HSE06 run on monoclinic HfO2 (P2_1/c), N on the O site complexed with N on the O site, charge -1, spin 1/2, on the O site with 4 Hf at a mean 2.20 Å and the O site with 4 Hf at a mean 2.20 Å, about Ci symmetry, nucleus: O with 3 Hf at 2.04 to 2.15 Å, 2.97 Å from the atom with the most spin, mean of 2 alike (remark: this charge is never the stable one) finished: Fermi contact hyperfine coupling a_iso of ¹⁷O = -2.33 MHz, anisotropic ¹⁷O hyperfine coupling constant b (A∥ = a + 2b) = -2.11 MHz, e²qQ/h for ¹⁷O = -0.74 MHz, asymmetry parameter of the electric-field-gradient (EFG) tensor = 0.67, Voronoi spin population of the atom = 0.013 electrons, atomic p spin population ρp (PAW sphere) = 0.010 electrons
PBEsol on HSE06 geometries run on quartz (SiO2) (P3_221), C on the Si site complexed with a native O interstitial, charge -1, spin 1/2, about C1 symmetry, nucleus: O with 1 Si at 1.64 Å, part of the defect and with the most spin (remark: this charge is never the stable one) finished: Fermi contact hyperfine coupling a_iso of ¹⁷O = -25.2 MHz, anisotropic ¹⁷O hyperfine coupling constant b (A∥ = a + 2b) = -112 MHz, e²qQ/h for ¹⁷O = -10.2 MHz, Voronoi spin population of the atom = 0.725 electrons
HSE06 run on HfZrO4 (Pc), La on Zr's site, polar orthorhombic phase, Hf and Zr in alternate (001) planes, charge 0, spin 1/2, about C1 symmetry, nucleus: O with 1 Hf at 2.08 Å, 1 O at 2.08 Å, 1 Zr at 2.12 Å and 1 La at 2.32 Å, with the most spin (remark: a lower, rearranged state exists) finished: Fermi contact hyperfine coupling a_iso of ¹⁷O = -59.7 MHz, anisotropic ¹⁷O hyperfine coupling constant b (A∥ = a + 2b) = -87.0 MHz, e²qQ/h for ¹⁷O = -9.04 MHz, asymmetry parameter of the electric-field-gradient (EFG) tensor = 0.40, Voronoi spin population of the atom = 0.529 electrons, net s-electron spin within the atom's projector augmented-wave sphere = 0.011 electrons
r²SCAN on HSE06 geometries run on zircon-type ZrSiO4, Si monovacancy, charge -1, spin 1/2, about C1 symmetry, nucleus: O with 2 Zr at 1.95 to 1.96 Å, 2.52 Å from the atom with the most spin (remark: the state is in doubt; in a test radical the isotropic part was over 25% off the all-electron value) finished: Fermi contact hyperfine coupling a_iso of ¹⁷O = -18.7 MHz, anisotropic ¹⁷O hyperfine coupling constant b (A∥ = a + 2b) = -5.89 MHz
r²SCAN on HSE06 geometries run on monoclinic ZrO2 (P2_1/c), Al on the Zr site, charge +1, spin 1, about C1 symmetry, nucleus: O with 3 Zr at 2.15 to 2.23 Å, 2.6 Å from the atom with the most spin (remark: a lower, rearranged state exists; in a test radical the isotropic part was over 25% off the all-electron value) finished: Fermi contact hyperfine coupling a_iso of ¹⁷O = -44.3 MHz, anisotropic ¹⁷O hyperfine coupling constant b (A∥ = a + 2b) = -54.0 MHz
DD-PBE0 on HSE06 geometries run on beta-Ga2O3 (C2/m), N on O's site next to a vacancy of Ga, charge +3, spin 1/2, on the Ga site with 4 O at a mean 1.84 Å and the O site with 3 Ga at a mean 1.91 Å, about Cs symmetry, nucleus: O with 1 N at 1.32 Å, 1.32 Å from the atom with the most spin finished: Fermi contact hyperfine coupling a_iso of ¹⁷O = -33.6 MHz, anisotropic ¹⁷O hyperfine coupling constant b (A∥ = a + 2b) = -28.8 MHz, e²qQ/h for ¹⁷O = -14.7 MHz, Voronoi spin population of the atom = 0.144 electrons
HSE06 run on alpha-Al2O3, Cl on the O site complexed with an O monovacancy, charge 0, spin 1/2, about C1 symmetry, nucleus: O with 4 Al at 1.82 to 2.04 Å, 3.31 Å from the atom with the most spin finished: Fermi contact hyperfine coupling a_iso of ¹⁷O = -48.8 MHz, anisotropic ¹⁷O hyperfine coupling constant b (A∥ = a + 2b) = -5.13 MHz, e²qQ/h for ¹⁷O = 2.79 MHz, asymmetry parameter of the electric-field-gradient (EFG) tensor = 0.40, Voronoi spin population of the atom = 0.043 electrons, net s-electron spin within the atom's projector augmented-wave sphere = 0.005 electrons
DD-PBE0 on HSE06 geometries run on antiferrodistortive SrTiO3, oxygen–strontium divacancy, charge +1, spin 1/2, on the O site with 4 Sr and 2 Ti at a mean 2.49 Å, about C1 symmetry, nucleus: O with 2 Ti at 1.86 to 1.95 Å and 3 Sr at 2.76 to 2.84 Å, 2.68 Å from the atom with the most spin (remark: this charge is never the stable one; some of the distortion may be the host's own) finished: Fermi contact hyperfine coupling a_iso of ¹⁷O = -1.72 MHz, anisotropic ¹⁷O hyperfine coupling constant b (A∥ = a + 2b) = -3.01 MHz, e²qQ/h for ¹⁷O = -0.90 MHz, Voronoi spin population of the atom = 0.015 electrons